Calculated properties

An O atom (bonded to 2 In and 2 Zn; 3.37 Å from the defect) at interstitial H (charge +1; as a hydroxyl; nearest metals In at 2.5 Å, In at 2.5 Å, In at 2.6 Å, In at 2.7 Å and In at 3.5 Å) in a-InZnO (In:Zn = 1:2) was studied in DFT (r2SCAN) (remark: not checked against measurements; a learned potential made the glass; includes a lasting rearrangement of the glass; without the cell's charged background, about 0.2 eV higher per unit of positive charge; with the core hole its sign may differ), where its initial-state ΔBE(O 1s) vs. the O mean in the defect-free film equals 0.16 eV and its initial-state ΔBE(O 1s) vs. the same atom without the defect equals 0.30 eV. Within PBEsol on rescaled r2SCAN geometries, an unsupported nanowire of diameter 0.76 nm with its axis along [110], made of PtAl$_{2}$ (platinum dialuminide) in Fm$\bar{3}$m, cubic (Al$_{7}$Pt$_{4}$ per period, 11 atoms in total) (remark: this method missed its lab check on elements' work functions; run without spin, though it may be magnetic) is found to have a workfunction ϕ of 4.28 eV. the transition state of the gas-phase oxidative addition TaHCp2 + GeH4 → TaH2(GeH3)Cp2 (elementary step 1/2, S = 1 spin surface) was studied in ωB97X-D3(BJ), where its interatomic distance R(Ge-H) for the bond cleaved during the reaction equals 1.59 Å, its Mayer bond order of the Ge–H bond broken in the reaction equals 0.68, its Ta–Ge separation for the bond created by the reaction equals 3.06 Å, its Mayer bond order of the Ta–Ge bond formed in the reaction equals 0.36, its Ta–H separation for the bond created by the reaction equals 2.03 Å and its Mayer bond order of the Ta–H bond formed in the reaction equals 0.27. Within HISS, Si on Hf's site next to a vacancy of O in monoclinic HfO2 in P21/c (on the O site with 3 Hf neighbours at a mean 2.08 Å, net spin 0 μB at charge 0 and 1 μB at charge -1) is found to have a ΔQ in the one-dimensional configuration coordinate diagram (0/-1) of 5.55 amu^½ Å and a maximum atomic displacement between charge states 0 and -1 of 0.65 Å. Within DFT (r2SCAN), mode I cleavage on (111) in Ga$_{2}$O$_{3}$ (gallia) in C2/m, monoclinic (beta gallium oxide type, a longest, b shortest, beta = 104 deg, two oxygen-terminated faces formed by separating atomic layers originally 1.16 Å apart) (remark: on a k-mesh that may miss the band edges) is found to have a calculated bandgap at a rigid opening displacement of 1.4 Å of 1.28 eV, a calculated bandgap at a rigid opening displacement of 1.9 Å of 1.05 eV, a calculated bandgap at a rigid opening displacement of 2.6 Å of 0.96 eV and a calculated bandgap at a rigid opening displacement of 3.6 Å of 0.98 eV. Within r2SCAN+rVV10, the Pt(111)/w-AlN(0001)/Pt(111) capacitor in short circuit (8 cation planes thick, fcc Pt strained to fit the film, abrupt single-domain model, with 1/3 N added for each outermost cation at its top interface, polarized toward the top interface) (remark: not checked against measurements; an electrode reconstructed) is found to have an out-of-plane polarization at the film center normalized to the bulk value of 99 %. a bilayer of GaSe-type Ga2SSe (S-Ga-Ga-Se from the bottom) on GaSe sliding from AbbA BccB to AbbA CaaC stacking (sites labeled bottom to top, uppercase for anions and lowercase for cations, strained to the same lattice parameter) was studied in DFT (LDA) (remark: not checked against measurements; the LDA lacks long-range dispersion), where its interlayer binding energy (in AbbA BccB stacking) equals 8.84 meV/Å². Within PBE0-D3(BJ)/SMD//B3LYP-D4, Si-N bond breaking by aqueous NH$_{4}$⁺/HF$_{2}$⁻ etchant in the Si nitride model cluster Si(NHSiH$_{3}$)$_{2}$(NH$_{2}$)-NHSiH$_{3}$ (associative reaction path, 1 M etchant as a preformed complex, 3 added explicit waters) (remark: this method missed its lab check) is found to have a Gibbs free energy of the third intermediate (adduct) relative to the separated reactants at 25 °C of 0.3 kJ mol⁻¹, a Gibbs free energy of the fourth transition state (Si-N bond cleavage) relative to the separated reactants at 25 °C of 11.8 kJ mol⁻¹ and a G$_{rel}$ of the product complex (25 °C, reference: infinitely separated reactants) of -38.9 kJ mol⁻¹. Si segregated to the coincidence interface between Cu(111) and Al-terminated wurtzite AlN(0001) (1 solute per 0.72 nm², 13:9 surface unit cell match, twist angle 13.9°, AlN strain -2.2% and -2.2%) was studied in RPBE (remark: the same calculation in r2SCAN missed its lab check; an idealized interface, with no sites tried inside the AlN; the conductor would break within itself first), where its change in Griffith work of interfacial separation per solute atom (Rice-Wang, negative if embrittling), solute on the copper fracture surface equals -0.04 eV. Within DFT (LDA), a 6-layer stack of WSe2 in AbA BcB AbA BcB CaC AbA stacking (sites lettered from the bottom, anions in capitals) (remark: not checked against measurements; the LDA lacks long-range dispersion) is found to have an interlayer binding energy per interface of 12.44 meV/Å^2. Within HSE06 on r2SCAN geometries, BP (F-43m) with Ge on 6.25% of the P sites (2.7×10²¹ cm⁻³) (periodic array of neutral dopants, at the undoped r2SCAN lattice, no spin-orbit coupling) (remark: not checked against measurements) is found to have a doping shift ΔE$_{v}$ of the lowest-energy component of the split VB edge of -1.311 eV, a spectral weight in the lowest-energy level arising from valence band edge splitting of 9 %, a shift of the second-lowest VBM sublevel (doped − undoped) of 0.419 eV and a spectral weight of the second-lowest sublevel of the split valence band edge of 89 %. Within rev-vdW-DF2, the band of the antisymmetric C-H stretch of CH3 bonded to N (the 2nd highest in wavenumber of 3 such; 7 modes per cell) at the reacting site after the step Ta(NMe2)5 → Ta(NMe2)4* + NMe2* on clean Ru(0001) (cell area 1.0 nm²) (remark: the product may have lower forms) is found to have a mean length of the bonds involved in the stretch of 1.108 Å.